Simulation summary

Formula & System & Theory & Remark & Result \\
\hline
gas-phase reaction Be(OEt)2 → Be(OH)(OEt) + C2H4 & - & PBE0-D3(BJ) & not checked against measurements & reaction enthalpy at 298 K 64.7 kJ/mol; reaction entropy at 298 K and 1 bar 161 J/(mol K) \\
gas-phase reaction MoOCl4 + Si(CH3)(OSiH3)3 → MoO(CH3)Cl3 + SiCl(OSiH3)3 & second reactant: a molecular model of a methyl; surface modeled: a low-k organosilicate & r2SCAN-D4//ωB97X-D3(BJ) & not checked against measurements & reaction enthalpy at 298 K 7.7 kJ/mol \\
gas-phase formation of Nb(SiH$_3$)(CH$_3$)$_3$Cl and HCl from Nb(CH$_3$)$_3$Cl$_2$ and SiH$_4$ by silylation & - & ωB97M-V//ωB97X-D3(BJ) & not checked against measurements & reaction enthalpy at 298 K 152.6 kJ/mol; Gibbs energy of reaction at 100 °C and 1 bar 150.8 kJ/mol; Gibbs energy of reaction at 200 °C and 1 bar 149.1 kJ/mol; Gibbs energy of reaction at 300 °C and 1 bar 147.0 kJ/mol; Gibbs energy of reaction at 400 °C and 1 bar 144.5 kJ/mol \\
gas-phase reaction Al(N(CH3)2)2(dmap) → AlH(N(CH3)2)(dmap) + CH3NCH2 & dmap: 1-dimethylamino-2-propoxide & RPBE//PBE0-D3(BJ) & not checked against measurements & reaction enthalpy at 298 K 105.9 kJ/mol \\
gas-phase reaction cyclo[C(O)CH2CHCHCHCHCHCH] → cyclo[C(O)CH2CHCHCHCHCCH] + H & - & r2SCAN+rVV10//PBE0-D3(BJ) & not checked against measurements; a species has a lower, rearranged form & reaction enthalpy at 298 K 382.1 kJ/mol \\
gas-phase protolysis MoCp(CO)2(NO) + HCOOH → Mo(HCOO)(CO)2(NO) + CpH & - & r2SCAN-D4//ωB97X-D3(BJ) & the same calculation in ωB97M-V missed its lab check on transition metals' reaction enthalpies & reaction enthalpy at 298 K 84.9 kJ/mol \\
gas-phase reaction Sc(tBu)3 → ScH(tBu)2 + Me2C=CH2 & - & ωB97M-V//PBE0-D3(BJ) & not checked against measurements & reaction enthalpy at 298 K 87.5 kJ/mol; Gibbs energy of reaction at 298 K and 1 bar 29 kJ/mol; Gibbs energy of reaction at 500 K and 1 bar -12 kJ/mol; Gibbs energy of reaction at 700 K and 1 bar -53 kJ/mol \\
homogeneous gas reaction of CuCl with N$_2$O yielding CuOCl and N$_2$ by transfer of an oxygen atom & - & PW6B95-D3(BJ)//ωB97X-D3(BJ) & the same calculation in ωB97M-V missed its lab check on transition metals' reaction enthalpies & reaction enthalpy at 298 K -16.0 kJ/mol \\
gas-phase reaction cyclo[CH2CH2CH2CH2CH2CH2CHCH] → cyclo[CH2CH2CH2CH2CHCHCHCH] + H2 & - & r2SCAN-D4//PBE0-D3(BJ) & not checked against measurements & reaction enthalpy at 298 K 88.2 kJ/mol \\
gas-phase reaction CH3CH(CH3)NH2 → CH3CHNH2 + CH3 & - & RPBE//PBE0-D3(BJ) & - & reaction enthalpy at 298 K 295.1 kJ/mol \\
ligand-exchange pathway from ScCl$_3$ + Si$_2$H$_6$ to ScHCl$_2$ + SiH$_3$SiH$_2$Cl in the gas phase & - & PBE0-D3(BJ)//ωB97X-D3(BJ) & not checked against measurements & reaction enthalpy at 298 K 136.3 kJ/mol \\
the gas-phase reaction AlH2I → AlH + HI & - & RPBE//PBE0-D3(BJ) & the same calculation in ωB97M-V missed its lab check & reaction enthalpy at 298 K 242.4 kJ/mol \\